| crystal | system | theory | remark | result |
|---|---|---|---|---|
| isolated neutral Ca–Hg diatomic system | lowest state found, E(AB) − E(A) − E(B) | scalar-relativistic CCSD(T) | not checked against measurements | potential energy of interaction with the atoms 3 Å apart 0.201 eV; potential energy of interaction with the atoms 3.25 Å apart 0.050 eV |
| an isolated pair of neutral Hf and Pb atoms | lowest electronic state found, relative to the separate atoms | scalar-relativistic CCSD(T) | not checked against measurements | potential energy of interaction with the atoms 1 Å apart 337.1 eV; potential energy of interaction with the atoms 1.1 Å apart 216.7 eV |
| isolated neutral Al–P diatomic system | lowest state found, E(AB) − E(A) − E(B) | scalar-relativistic LDA | not checked against measurements | potential energy of interaction with the atoms 0.9 Å apart 73.65 eV; potential energy of interaction with the atoms 1 Å apart 49.48 eV; potential energy of interaction with the atoms 1.1 Å apart 33.58 eV; potential energy of interaction with the atoms 1.2 Å apart 22.44 eV; potential energy of interaction with the atoms 1.3 Å apart 14.33 eV; potential energy of interaction with the atoms 1.4 Å apart 8.424 eV |
| isolated neutral Al–As diatomic system | lowest state found, E(AB) − E(A) − E(B) | scalar-relativistic LDA | not checked against measurements | potential energy of interaction with the atoms 0.2 Å apart 8177.1 eV; potential energy of interaction with the atoms 0.25 Å apart 5125.5 eV; potential energy of interaction with the atoms 0.3 Å apart 3347.7 eV; potential energy of interaction with the atoms 0.35 Å apart 2261.4 eV; potential energy of interaction with the atoms 0.4 Å apart 1582.3 eV; potential energy of interaction with the atoms 0.45 Å apart 1146.4 eV |
| isolated neutral Ta–Os diatomic system | lowest state found, E(AB) − E(A) − E(B) | scalar-relativistic PBE0 | not checked against measurements | potential energy of interaction with the atoms 0.45 Å apart 7324.7 eV; potential energy of interaction with the atoms 0.5 Å apart 5146.4 eV; potential energy of interaction with the atoms 0.6 Å apart 2596.7 eV; potential energy of interaction with the atoms 0.7 Å apart 1400.7 eV; potential energy of interaction with the atoms 0.8 Å apart 789.9 eV; potential energy of interaction with the atoms 0.9 Å apart 456.4 eV |
| isolated neutral Sc–Sr diatomic system | lowest state found, E(AB) − E(A) − E(B) | scalar-relativistic LDA | not checked against measurements | potential energy of interaction with the atoms 2 Å apart 2.295 eV; potential energy of interaction with the atoms 2.2 Å apart 0.822 eV; potential energy of interaction with the atoms 2.4 Å apart 0.141 eV; potential energy of interaction with the atoms 2.6 Å apart -0.159 eV; potential energy of interaction with the atoms 2.8 Å apart -0.497 eV; potential energy of interaction with the atoms 3 Å apart -0.635 eV |
| isolated neutral Ga–Os diatomic system | lowest state found, E(AB) − E(A) − E(B) | scalar-relativistic CCSD(T) | not checked against measurements | potential energy of interaction with the atoms 0.9 Å apart 282.6 eV |
| isolated neutral Co–Mo diatomic system | lowest state found, E(AB) − E(A) − E(B) | scalar-relativistic r2SCAN | not checked against measurements; r2SCAN's free Co atom has a configuration that isn't the lowest in CCSD(T) | potential energy of interaction with the atoms 0.9 Å apart 171.1 eV; potential energy of interaction with the atoms 1 Å apart 100.8 eV; potential energy of interaction with the atoms 1.1 Å apart 59.34 eV; potential energy of interaction with the atoms 1.2 Å apart 34.35 eV; potential energy of interaction with the atoms 1.3 Å apart 19.25 eV; potential energy of interaction with the atoms 1.4 Å apart 10.34 eV |
| an isolated pair of neutral Nb and Pt atoms | lowest electronic state found, relative to the separate atoms | scalar-relativistic r2SCAN | not checked against measurements | potential energy of interaction with the atoms 0.8 Å apart 671.4 eV; potential energy of interaction with the atoms 0.9 Å apart 399.6 eV; potential energy of interaction with the atoms 1 Å apart 240.9 eV |
| isolated neutral Cu–Xe diatomic system | lowest state found, E(AB) − E(A) − E(B) | scalar-relativistic CCSD(T) | not checked against measurements | potential energy of interaction with the atoms 1.3 Å apart 42.98 eV; potential energy of interaction with the atoms 1.4 Å apart 28.09 eV; potential energy of interaction with the atoms 1.5 Å apart 18.37 eV; potential energy of interaction with the atoms 1.6 Å apart 11.95 eV; potential energy of interaction with the atoms 1.8 Å apart 4.939 eV; potential energy of interaction with the atoms 2 Å apart 1.971 eV |
| isolated neutral Fe–Ag diatomic system | lowest state found, E(AB) − E(A) − E(B) | scalar-relativistic Hartree-Fock | not checked against measurements | potential energy of interaction with the atoms 2.2 Å apart 0.744 eV |
| isolated neutral C–Cl diatomic system | lowest state found, E(AB) − E(A) − E(B) | scalar-relativistic MP2 | not checked against measurements | potential energy of interaction with the atoms 0.8 Å apart 67.60 eV; potential energy of interaction with the atoms 0.9 Å apart 37.49 eV; potential energy of interaction with the atoms 1 Å apart 19.22 eV; potential energy of interaction with the atoms 1.1 Å apart 8.436 eV; potential energy of interaction with the atoms 1.2 Å apart 2.225 eV; potential energy of interaction with the atoms 1.3 Å apart -1.235 eV |
| isolated neutral Mg–Cd diatomic system | lowest state found, E(AB) − E(A) − E(B) | scalar-relativistic LDA | not checked against measurements | potential energy of interaction with the atoms 1.1 Å apart 64.86 eV; potential energy of interaction with the atoms 1.2 Å apart 42.39 eV; potential energy of interaction with the atoms 1.3 Å apart 28.44 eV; potential energy of interaction with the atoms 1.4 Å apart 19.59 eV; potential energy of interaction with the atoms 1.5 Å apart 13.76 eV; potential energy of interaction with the atoms 1.6 Å apart 9.760 eV |
| isolated neutral Co–Pd diatomic system | lowest state found, E(AB) − E(A) − E(B) | scalar-relativistic LDA | not checked against measurements | potential energy of interaction with the atoms 0.3 Å apart 7921.9 eV; potential energy of interaction with the atoms 0.35 Å apart 5319.4 eV; potential energy of interaction with the atoms 0.4 Å apart 3688.6 eV; potential energy of interaction with the atoms 0.45 Å apart 2640.0 eV; potential energy of interaction with the atoms 0.5 Å apart 1939.4 eV; potential energy of interaction with the atoms 0.6 Å apart 1022.3 eV |
| isolated neutral N–Al diatomic system | lowest state found, E(AB) − E(A) − E(B) | scalar-relativistic MP2 | not checked against measurements | potential energy of interaction with the atoms 0.7 Å apart 88.93 eV; potential energy of interaction with the atoms 0.8 Å apart 57.38 eV; potential energy of interaction with the atoms 0.9 Å apart 37.40 eV; potential energy of interaction with the atoms 1 Å apart 23.41 eV; potential energy of interaction with the atoms 1.1 Å apart 13.54 eV; potential energy of interaction with the atoms 1.2 Å apart 6.781 eV |
| an isolated pair of neutral Al and Mn atoms | lowest electronic state found, relative to the separate atoms | scalar-relativistic r2SCAN | not checked against measurements | potential energy of interaction with the atoms 1.6 Å apart 3.966 eV; potential energy of interaction with the atoms 1.8 Å apart 1.059 eV; potential energy of interaction with the atoms 2 Å apart -0.256 eV; potential energy of interaction with the atoms 2.2 Å apart -0.722 eV |
| isolated neutral Rb–In diatomic system | lowest state found, E(AB) − E(A) − E(B) | scalar-relativistic r2SCAN | not checked against measurements | potential energy of interaction with the atoms 2.2 Å apart 2.884 eV; potential energy of interaction with the atoms 2.4 Å apart 1.282 eV; potential energy of interaction with the atoms 2.6 Å apart 0.422 eV; potential energy of interaction with the atoms 2.8 Å apart -0.019 eV; potential energy of interaction with the atoms 3 Å apart -0.309 eV |
| isolated neutral Li–Cs diatomic system | lowest state found, E(AB) − E(A) − E(B) | scalar-relativistic LDA | not checked against measurements | potential energy of interaction with the atoms 1.4 Å apart 12.47 eV; potential energy of interaction with the atoms 1.5 Å apart 8.948 eV; potential energy of interaction with the atoms 1.6 Å apart 6.447 eV; potential energy of interaction with the atoms 1.8 Å apart 3.430 eV; potential energy of interaction with the atoms 2 Å apart 1.885 eV; potential energy of interaction with the atoms 2.2 Å apart 1.003 eV |
| an isolated pair of neutral Pd and In atoms | lowest electronic state found, relative to the separate atoms | scalar-relativistic LDA | not checked against measurements | potential energy of interaction with the atoms 0.8 Å apart 614.4 eV; potential energy of interaction with the atoms 0.9 Å apart 383.3 eV; potential energy of interaction with the atoms 1 Å apart 246.0 eV; potential energy of interaction with the atoms 1.1 Å apart 159.4 eV; potential energy of interaction with the atoms 1.2 Å apart 103.7 eV; potential energy of interaction with the atoms 1.3 Å apart 66.62 eV |
| an isolated pair of neutral Cl and Sc atoms | lowest electronic state found, relative to the separate atoms | scalar-relativistic PBE0 | not checked against measurements | potential energy of interaction with the atoms 1.6 Å apart 2.845 eV; potential energy of interaction with the atoms 1.8 Å apart -2.039 eV; potential energy of interaction with the atoms 2 Å apart -3.981 eV |
| isolated neutral Na–Te diatomic system | lowest state found, E(AB) − E(A) − E(B) | scalar-relativistic ωB97M-V | not checked against measurements | potential energy of interaction with the atoms 2.2 Å apart -0.791 eV; potential energy of interaction with the atoms 2.4 Å apart -1.725 eV |
| isolated neutral K–Br diatomic system | lowest state found, E(AB) − E(A) − E(B) | scalar-relativistic MP2 | not checked against measurements | potential energy of interaction with the atoms 1.5 Å apart 20.94 eV; potential energy of interaction with the atoms 1.6 Å apart 14.11 eV; potential energy of interaction with the atoms 1.8 Å apart 5.425 eV; potential energy of interaction with the atoms 2 Å apart 0.548 eV; potential energy of interaction with the atoms 2.2 Å apart -2.047 eV; potential energy of interaction with the atoms 2.4 Å apart -3.320 eV |
| isolated neutral Li–Br diatomic system | lowest state found, E(AB) − E(A) − E(B) | scalar-relativistic PBE0 | not checked against measurements | potential energy of interaction with the atoms 0.8 Å apart 58.61 eV; potential energy of interaction with the atoms 0.9 Å apart 39.43 eV; potential energy of interaction with the atoms 1 Å apart 26.90 eV; potential energy of interaction with the atoms 1.1 Å apart 17.82 eV; potential energy of interaction with the atoms 1.2 Å apart 11.07 eV; potential energy of interaction with the atoms 1.3 Å apart 6.141 eV |
| isolated neutral N–Cd diatomic system | lowest state found, E(AB) − E(A) − E(B) | scalar-relativistic Hartree-Fock | not checked against measurements | potential energy of interaction with the atoms 1 Å apart 54.62 eV; potential energy of interaction with the atoms 1.1 Å apart 36.21 eV; potential energy of interaction with the atoms 1.2 Å apart 24.47 eV; potential energy of interaction with the atoms 1.3 Å apart 16.73 eV; potential energy of interaction with the atoms 1.4 Å apart 11.40 eV; potential energy of interaction with the atoms 1.5 Å apart 7.782 eV |